DFT results

rearranged form of amorphous HfO2 with F, after adsorbing 6.7 HF per nm², removal of one surface atom as HfF4(g), 1.20 nm² cell | HSE06//r²SCAN+rVV10 (remark: not checked against measurements; a rebuilt layer, which a real surface needn't reach; an upper bound; one patch of a glass that a learned potential made) | minimum removal energy over the sites sampled, any ligands coming from the surface 2.15 eV
F-covered Ir(111) at a coverage of 15.7 F atoms/nm², starting from the clean surface, removal of one surface atom as IrF6(g), cell area 0.76 nm² | rev-vdW-DF2//r²SCAN+rVV10 (remark: not checked against measurements; an upper bound) | minimum removal energy over the sites sampled, any ligands coming from the surface 5.27 eV
4H-SiC(0001), with one H on each top Si atom, after replacing 6.1 H per nm² by F, removal of one surface atom as CF4(g), cell area 0.98 nm² | HSE06//r²SCAN+rVV10 (remark: not checked against measurements; an upper bound; on the hexagonally stacked one of this polytype's two terraces) | minimum removal energy over the sites sampled, any ligands coming from the surface 15.71 eV
initially bare Ge(100), with buckled dimers (p(2×2)), after adsorbing 4.7 HF per nm², removal of one surface atom as GeF2(g), 1.28 nm² cell | rev-vdW-DF2//r²SCAN+rVV10 (remark: not checked against measurements; a rebuilt layer, which a real surface needn't reach; an upper bound) | minimum removal energy over the sites sampled, any ligands coming from the surface 1.64 eV
Br-covered Cu(111) at a coverage of 13.7 Br atoms/nm², starting from the clean surface, removal of one surface atom as CuBr2(g), cell area 0.66 nm² | rev-vdW-DF2//r²SCAN+rVV10 (remark: not checked against measurements; a rebuilt layer, which a real surface needn't reach; an upper bound) | minimum removal energy over the sites sampled, any ligands coming from the surface 1.94 eV
wurtzite ZnO(10-10) with 4.5 H/nm² adsorbed on the bare surface, removal of one surface atom as H2O(g), cell area 1.34 nm² | HSE06//r²SCAN+rVV10 (remark: not checked against measurements; an upper bound) | minimum removal energy over the sites sampled, any ligands coming from the surface 1.36 eV
4.0 nm⁻² HCl adsorbed on β-Si3N4(0001) with 6.0 nm⁻² NH2 and 6.0 nm⁻² NH, removal of one surface atom as SiCl4(g), cell area 1.50 nm² | rev-vdW-DF2//r²SCAN+rVV10 (remark: not checked against measurements; an upper bound) | minimum removal energy over the sites sampled, any ligands coming from the surface 4.10 eV
bare Si(111), with adatoms and rest atoms (2×2), removal of one surface atom as Si(g), cell area 1.53 nm² | HSE06//r²SCAN+rVV10 (remark: not checked against measurements; an upper bound) | minimum removal energy over the sites sampled, any ligands coming from the surface 5.11 eV
Si0.5Ge0.5(100)-(2×1), with one H on each dimer atom, after adsorbing 2.4 HCl per nm², removal of one surface atom as GeH2(g), 1.23 nm² cell | RPBE//r²SCAN+rVV10 (remark: not checked against measurements; a rebuilt layer, which a real surface needn't reach; an upper bound; one random arrangement of the alloy) | minimum removal energy over the sites sampled, any ligands coming from the surface 1.84 eV
Cl-covered GaAs(110) at a coverage of 4.4 Cl atoms/nm², starting from the clean surface, removal of one surface atom as GaCl3(g), cell area 1.35 nm² | r²SCAN+rVV10 (remark: not checked against measurements; a rebuilt layer, which a real surface needn't reach; an upper bound) | minimum removal energy over the sites sampled, any ligands coming from the surface 3.29 eV
structurally rearranged OH-functionalized amorphous SiO2 that has adsorbed 2.8 HCl molecules per square nanometer, removal of one surface atom as H2O(g), cell area 1.45 nm² | r²SCAN+rVV10 (remark: not checked against measurements; a rebuilt layer, which a real surface needn't reach; an upper bound; one patch of a glass that a learned potential made) | minimum removal energy over the sites sampled, any ligands coming from the surface 1.15 eV
H-covered Al(110) at a coverage of 13.3 H atoms/nm², starting from the clean surface, removal of one surface atom as AlH3(g), cell area 0.90 nm² | RPBE//r²SCAN+rVV10 (remark: not checked against measurements; a rebuilt layer, which a real surface needn't reach; an upper bound) | minimum removal energy over the sites sampled, any ligands coming from the surface 1.06 eV
initially bare Mo(100), after adsorbing 30.3 F per nm², removal of one surface atom as MoF6(g), 0.79 nm² cell | RPBE//r²SCAN+rVV10 (remark: not checked against measurements; a rebuilt layer, which a real surface needn't reach; an upper bound; its electronic state is in doubt; r2SCAN+rVV10's magnetism here may be an artefact) | minimum removal energy over the sites sampled, any ligands coming from the surface 0.89 eV
AlN(10-10), with one F on each top Al and one H on each top N, after adsorbing 6.5 HF per nm², removal of one surface atom as NH3(g), cell area 0.93 nm² | r²SCAN+rVV10 (remark: not checked against measurements; a rebuilt layer, which a real surface needn't reach; an upper bound) | minimum removal energy over the sites sampled, any ligands coming from the surface 1.47 eV
Br-covered TiN(100) at a coverage of 8.4 Br atoms/nm², starting from the clean surface, removal of one surface atom as TiBr(g), cell area 0.71 nm² | RPBE//r²SCAN+rVV10 (remark: not checked against measurements; an upper bound) | minimum removal energy over the sites sampled, any ligands coming from the surface 5.24 eV
initially clean bixbyite Y2O3(111) after adsorption of 4.6 HF/nm², removal of one surface atom as YF3(g), cell area 1.94 nm² | HSE06//r²SCAN+rVV10 (remark: not checked against measurements; a rebuilt layer, which a real surface needn't reach; an upper bound) | minimum removal energy over the sites sampled, any ligands coming from the surface 5.99 eV